the gas-phase reaction WEt6 + NH3 → WEt5(NH2) + C2H6 was studied in transition-state theory on PBE0-D3(BJ) (remark: not checked against measurements; the barrier from the reactants' complex may be much higher), where its log10 k_eff (s⁻¹) per molecule at 100 Pa co-reactant pressure and 200 °C equals -5.1, its log10 k_eff (s⁻¹) per molecule at 100 Pa co-reactant pressure and 300 °C equals -3.8 and its log10 k_eff (s⁻¹) per molecule at 100 Pa co-reactant pressure and 400 °C equals -2.8. the gas-phase reaction Sn(iPr)(NMe2)3 + H2O → Sn(NMe2)3(OH) + C3H8 was studied in transition-state theory on ωB97M-V//PBE0-D3(BJ) (remark: not checked against measurements; the barrier from the reactants' complex may be much higher), where its log10 k_eff (s⁻¹) per molecule at 100 Pa co-reactant pressure and 200 °C equals -13.5, its log10 k_eff (s⁻¹) per molecule at 100 Pa co-reactant pressure and 300 °C equals -10.6 and its log10 k_eff (s⁻¹) per molecule at 100 Pa co-reactant pressure and 400 °C equals -8.6.